Computed values

According to optB88-vdW, ordered ZnS0.8Te0.2 in P3m1, trigonal (remark: doubtful: the gap is so narrow that the bands may be crossed or inverted) has a computed band gap of 0.13 eV.

According to BLYP, Al3As3BSb in P3m1, trigonal has a volume of 24.1 Å³/atom.

At the HSE06 level, CdPd in Pm-3m, cubic (with the lattice vectors of PdIn) shows a density of states within about 0.2 eV of the Fermi level of 0.352 states/eV per atom.

According to LDA, Li2S3Si in Cc, monoclinic (remark: doubtful: it includes the strain energy of another functional's geometry) has an energy of formation of -1.15 eV/atom.